DFT results

rhombohedral KLiTlP in R3m, #160 by PBEsol+D3(BJ) => elastic-constant Debye temperature T_D 209.9 K
SiGe in P63mc by r2SCAN meta-GGA => elastic-constant Debye temperature T_D 477.7 K
cubic neptunium monoselenide in Pm-3m, #221 by PBEsol+D3(BJ) => elastic-constant Debye temperature T_D 259.6 K
La4AlGa3O12 in P-1 by DFT (PBEsol) => elastic-constant Debye temperature T_D 518.8 K
orthorhombic Y3Li4Ge4 in Immm, #71, lattice fixed to that of Y3Cu4Ge4 by r2SCAN meta-GGA => elastic-constant Debye temperature T_D 447.0 K
rhombohedral RbLaS2 in R-3m, #166 by DFT (PBEsol) => elastic-constant Debye temperature T_D 255.6 K
monoclinic In3Ga2NAs4 in Cm, #8 by PET-OMAD-S (machine-learned potential) => elastic-constant Debye temperature T_D 272.5 K
monoclinic LaNiAl in C2/m, #12 by r2SCAN meta-GGA => elastic-constant Debye temperature T_D 286.8 K; vs measured: LaNiAl (phase not stated): Debye temperature = 228 K (calorimetric, heat capacity)
monoclinic Sc4AlSiNO8 in P21/c, #14 by DFT (PBEsol) => elastic-constant Debye temperature T_D 632.2 K
monoclinic ordered In0.2Ga0.8Sb in Cm, #8 by MACE-MPA-0 (machine-learned potential) => elastic-constant Debye temperature T_D 222.1 K
Ca4NiPd3Zn2 in C2 by DFT (PBEsol) => elastic-constant Debye temperature T_D 283.6 K
orthorhombic Rh2Pd3Pt3 in C222, #21 by DFT (PBEsol) => elastic-constant Debye temperature T_D 317.3 K